DFT results

We ran r2SCAN+rVV10 on Ra₂Pd₃ (No. 71) and found that its D_calc is 9.74 g/cm^3, its energy of cohesion is 3.81 eV atom⁻¹ and its DOS at E_F is 0.253 per eV per atom. When ZrCuSi (No. 62) is calculated with DFT (r2SCAN), the D_calc is 6.56 g/cm^3, the E_compound − E_competing phases is -33 meV atom⁻¹, the energy of cohesion is 5.46 eV atom⁻¹ and the DOS at E_F is 0.39 per eV per atom. We ran DFT (r2SCAN) on BaAu₄ (No. 63) and found that its D_calc is 12.61 g/cm^3, its E_compound − E_competing phases is 23 meV atom⁻¹, its energy of cohesion is 3.65 eV atom⁻¹ and its DOS at E_F is 0.18 per eV per atom. When Zr2N2S (P63/mmc) is calculated with DFT (r2SCAN), the D_calc is 5.52 g/cm^3, the E_compound − E_competing phases is -181 meV atom⁻¹ and the energy of cohesion is 6.77 eV atom⁻¹. We ran r2SCAN+rVV10 on KTaNbO5 (Amm2) and found that its D_calc is 6.59 g/cm^3, its E_compound − E_competing phases is 61 meV atom⁻¹, its energy of cohesion is 6.65 eV atom⁻¹ and its DOS at E_F is 0.19 per eV per atom. We ran DFT (r2SCAN) on wurtz-stannite Li₂CdSiS₄ and found that its D_calc is 2.84 g/cm^3, its E_compound − E_competing phases is -31 meV atom⁻¹ and its energy of cohesion is 3.73 eV atom⁻¹. In the lab, Li2CdSiS4 (Pmn21) shows a density of 2.88 g/cm³ (orthorhombic, X-ray density). We ran DFT (r2SCAN) on TlScO₂ (No. 59) and found that its D_calc is 7.31 g/cm^3. When Na₂AgAs (No. 63) is calculated with r2SCAN+rVV10, the D_calc is 4.26 g/cm^3, the E_compound − E_competing phases is -50 meV atom⁻¹ and the energy of cohesion is 2.57 eV atom⁻¹. We ran r2SCAN+rVV10 on K₂SnH₂S₃ (No. 8) and found that its D_calc is 2.69 g/cm^3 and its energy of cohesion is 3.15 eV atom⁻¹. When SrPdN (No. 131) is calculated with r2SCAN+rVV10, the D_calc is 6.23 g/cm^3, the E_compound − E_competing phases is 51 meV atom⁻¹, the energy of cohesion is 4.35 eV atom⁻¹ and the DOS at E_F is 0.39 per eV per atom. When SnRe₂O₉ (No. 15) is calculated with DFT (r2SCAN), the D_calc is 5.54 g/cm^3, the E_compound − E_competing phases is 33 meV atom⁻¹ and the energy of cohesion is 5.32 eV atom⁻¹. When Bi₃SBr₃ (No. 12) is calculated with r2SCAN+rVV10, the D_calc is 6.65 g/cm^3, the E_compound − E_competing phases is 25 meV atom⁻¹ and the energy of cohesion is 2.73 eV atom⁻¹. We ran DFT (r2SCAN) on Ni₃ZnInGe (No. 187) (NM calculation) and found that its D_calc is 8.09 g/cm^3, its energy of cohesion is 3.85 eV atom⁻¹ and its DOS at E_F is 0.478 per eV per atom. We ran vdW-DF-cx on TmOBr (No. 129) and found that its D_calc is 7.57 g/cm^3 and its E_compound − E_competing phases is -97 meV atom⁻¹. We ran DFT (r2SCAN) on CeB₂ (No. 191) and found that its D_calc is 7.25 g/cm^3, its E_compound − E_competing phases is 22 meV atom⁻¹, its energy of cohesion is 5.98 eV atom⁻¹ and its DOS at E_F is 0.61 per eV per atom. When Na2MgSiSe4 (I-42m) is calculated with r2SCAN+rVV10, the D_calc is 3.76 g/cm^3, the E_compound − E_competing phases is 16 meV atom⁻¹ and the energy of cohesion is 3.57 eV atom⁻¹. We ran DFT (r2SCAN) on CdSb₂O₆ (No. 162) and found that its D_calc is 6.49 g/cm^3, its E_compound − E_competing phases is -47 meV atom⁻¹ and its energy of cohesion is 4.12 eV atom⁻¹. When NaNi₂O₄ (No. 6) is calculated with DFT (r2SCAN), the D_calc is 4.47 g/cm^3, the energy of cohesion is 4.34 eV atom⁻¹ and the DOS at E_F is 0.07 per eV per atom. When Al2SnI2 (I-4m2) is calculated with r2SCAN+rVV10, the D_calc is 4.05 g/cm^3 and the energy of cohesion is 3.03 eV atom⁻¹. When CaCuH3 (Pm-3m) is calculated with DFT (PBEsol), the D_calc is 3.91 g/cm^3 and the DOS at E_F is 0.04 per eV per atom. When K2ZrF6 (P-62m) is calculated with r2SCAN+rVV10, the D_calc is 3.87 g/cm^3, the E_compound − E_competing phases is 35 meV atom⁻¹ and the energy of cohesion is 5.17 eV atom⁻¹. Measurements on K2ZrF6 (monoclinic, C2/c) find a density of 3.48 g/cm³ (293 K). When Tl2CuTaSe4 (Fddd) is calculated with DFT (PBE), the D_calc is 6.59 g/cm^3, the E_compound − E_competing phases is 23 meV atom⁻¹ and the energy of cohesion is 3.82 eV atom⁻¹. When BaCuSb (No. 187) is calculated with DFT (PBEsol), the D_calc is 6.39 g/cm^3 and the DOS at E_F is 0.16 per eV per atom. When LiCu₂VS₄ (No. 111) is calculated with DFT (r2SCAN), the D_calc is 3.05 g/cm^3, the E_compound − E_competing phases is -5 meV atom⁻¹ and the energy of cohesion is 4.14 eV atom⁻¹. We ran r2SCAN+rVV10 on BaAl2Te4 (P4/nbm) and found that its D_calc is 4.75 g/cm^3, its E_compound − E_competing phases is -69 meV atom⁻¹ and its energy of cohesion is 3.88 eV atom⁻¹. When Sr₂Pb₂BrCl₇ (No. 6) is calculated with r2SCAN+rVV10, the D_calc is 4.82 g/cm^3, the E_compound − E_competing phases is 19 meV atom⁻¹ and the energy of cohesion is 3.86 eV atom⁻¹. When LiHoCu₂Cl₆ (No. 31) (NM calculation) is calculated with DFT (r2SCAN), the D_calc is 3.61 g/cm^3. We ran DFT (r2SCAN) on TiP (No. 194) and found that its D_calc is 4.23 g/cm^3, its E_compound − E_competing phases is -177 meV atom⁻¹, its energy of cohesion is 5.35 eV atom⁻¹ and its DOS at E_F is 0.39 per eV per atom. When TiP (P63/mmc) is measured, the density is 4.08 g/cm³ (crystal or theoretical maximum density). When TaNb4Te4 (I4/m) is calculated with DFT (r2SCAN), the D_calc is 8.24 g/cm^3, the E_compound − E_competing phases is 24 meV atom⁻¹, the energy of cohesion is 5.18 eV atom⁻¹ and the DOS at E_F is 0.30 per eV per atom. When CaIr₂Si₂ (No. 139) is calculated with DFT (r2SCAN), the D_calc is 9.58 g/cm^3, the E_compound − E_competing phases is -115 meV atom⁻¹, the energy of cohesion is 6.16 eV atom⁻¹ and the DOS at E_F is 0.25 per eV per atom. When TiFeCoAl (No. 129) is calculated with DFT (PBEsol), the D_calc is 6.66 g/cm^3 and the DOS at E_F is 0.13 per eV per atom. When KAsP₂O₈ (No. 12) is calculated with DFT (r2SCAN), the D_calc is 3.24 g/cm^3 and the energy of cohesion is 4.82 eV atom⁻¹.